First-principles data

A missing gallium atom neighboring a fluorine atom occupying a nitrogen lattice site (v$_{\mathrm{Ga}}$–F$_{\mathrm{N}}$) in wurtzite GaN (charge 0, spin 1/2, about C1 symmetry, nucleus: Ga with 4 N at 1.94 to 1.95 Å, 4.74 Å from the atom with the most spin) was studied in HSE06 (remark: rough, as it's sensitive to the k-mesh; the isotropic part lacks core polarization), where its ⁶⁹Ga isotropic hyperfine coupling equals 6.35 MHz and its ⁶⁹Ga anisotropic hyperfine parameter b (A∥ = a + 2b) equals 1.72 MHz.